DFT results

Calculations on a film of a-Sn0.6Nb0.4O1.34N0.57 on Si with r²SCAN (remark: a learned potential made the glass; this method failed its lab check) yield an insulator density of 5.226 g/cm³ and an insulator's optical permittivity of 5.060.
With r²SCAN, we obtain for amorphous B0.7Al0.3O1.5 on 4H-SiC (remark: a learned potential made the glass) an insulator density of 1.957 g/cm³ and an insulator's optical permittivity of 2.138.